ωB97M-V//r2SCAN+rVV10 run on Al(NEt2)3 adsorbed on α-cristobalite SiO2(101) with 4.9 single silanols per nm², coverage 0.61 per nm², reacted: AlC12H31N3 (with H from the surface, on O) (remark: the same calculation in r2SCAN+rVV10 missed its lab check; counts from the monomer, though the vapour can be largely dimers; other products may be lower) finished: adsorption energy of the reacted state relative to the gas-phase molecule (negative if exothermic) = -3.30 eV
rev-vdW-DF2//r2SCAN+rVV10 run on a-HfO2 slab with 6.7 surface OH per nm², reaction O-H* + HfCp(NMe2)3 → O-Hf(C5H5)(NMe2)2* + HNMe2 (HfCp(NMe2)3 = (cyclopentadienyl)tris(dimethylamido)hafnium) at a full inhibitor layer of 3-hexyne (bound by hexyne + H* → C6H11*; 2.5 per nm²), less one molecule per cell,, 1.19 nm² supercell (remark: not checked against measurements; includes a rearrangement of the surface; one patch of a glass that a learned potential made) finished: E(separated products) − E(separated reactants) = -1.24 eV